Formula & Space group & Functional & Excess enthalpy over a mechanical mixture of F$\bar{4}$3m GaN and F$\bar{4}$3m BN [meV/atom] \\
\hline
Ga$_3$BN$_4$ & P$\bar{4}$3m, no. 215 & r2SCAN meta-GGA & 205.3 \\